Calculations on a shorted capacitor of wurtzite Al0.75Y0.25N (0001) between N-ended ZrN(111) electrodes (8 cation planes thick, ordered alloy with zigzag chains of the rarer cation, rock-salt ZrN strained to fit the film, single domain, at the interface that the polarization points away from) with r2SCAN+rVV10 (remark: not checked against measurements; an electrode reconstructed; an interface reacted; the film reconstructed here) yield an areal number density of film Al to electrode Zr contacts of 16.1 per nm², a smallest interatomic separation between film-side Al and electrode-side Zr of 2.72 Å, an avg. contact length, film Al to electrode Zr of 3.12 Å, an areal number density of film Y to electrode Zr contacts of 24.2 per nm², a smallest interatomic separation between film-side Y and electrode-side Zr of 3.47 Å and an avg. contact length, film Y to electrode Zr of 3.79 Å.